* RbCdBiI6 (P312, No. 149), pressurized to 4.5 GPa: r2SCAN calculated bandgap energy 2.88 eV
* CsSbSTe (R3m, No. 160): GAM (remark: without LO-TO splitting) highest optical phonon frequency at Γ 188 cm⁻¹
* CaCu3Si (I4mm): r2SCAN ρλ along the c-axis 10.79 10⁻¹⁶ Ω m²
* ordered Pd4Sn0.5Ge0.5 (C2/m, No. 12): PBEsol polycrystalline longitudinal elastic wave velocity v_l 4.560 km s⁻¹, S-wave velocity of the polycrystalline material 2.001 km s⁻¹, Debye temperature from elastic constants 265.3 K
* ordered Cd0.8Hg0.2S (R3m, No. 160): revM06 calculated bandgap energy 2.93 eV
* KHg2AlS4 (I222, No. 23): HSE06 calculated bandgap energy 2.63 eV
* ordered Zr0.5Ti0.5SeTe (P3m1, No. 156): HSE06+D3(BJ) volume per atom 24.1 Å³/atom
* RuPdSi2 (P4/mmm, No. 123): PBEsol c13 192.1 GPa, c33 241.9 GPa, c44 61.19 GPa, polarization-averaged intraband plasma energy 5.639 eV, free-carrier plasma energy in the ab plane 5.634 eV, ω_p ∥ c 5.651 eV
* MgNbPt2 (Cmmm, No. 65): PBEsol density of states N(E) averaged over approximately E_F ± 0.4 eV 0.418 states/eV per atom, highest zone-center phonon frequency of the computed cell 321.4 cm⁻¹
* Pd6CuAu2Zn3 (Cmmm, No. 65), pressurized to 5 GPa: vdW-DF2 volume per atom 16.1 Å³/atom
* SrCoIn2 (Cmcm, No. 63): LDA density of states N(E) averaged over approximately E_F ± 0.4 eV 0.877 states/eV per atom
* NaAcSbH (P-6m2): HSE06 cell parameter a 4.844 Å, c 4.628 Å, mass per unit volume 6.582 g/cc, average nearest-neighbor distance ⟨d_NN⟩ 2.555 Å, shortest Sb nearest-neighbour distance 2.797 Å, distance from Sb to its farthest first-shell neighbor 2.797 Å
* HfNiRhIn (F-43m, No. 216): PBEsol wavenumber of the lowest-lying optical phonon at the Brillouin zone centre (negative if imaginary) 124.7 cm⁻¹
* Pd4AuSn (C2/m, No. 12), +1.5% [001] uniaxial strain: HSE06 density of states N(E) averaged over approximately E_F ± 0.2 eV 0.289 states/eV per atom, strain energy 0.795 meV per atom, uniaxial stress (tension positive) 1.065 GPa
* Hg2Zn4S5Se (R3m, No. 160), ε_biax = -1% in the (0001) plane: PET-OMat-S (machine-learned potential) volume per atom 22.6 Å³/atom
* KTlPb2Br6 (R3, No. 146), at the lattice parameters of KTlSn2Br6: PBEsol calculated smallest direct gap 2.393 eV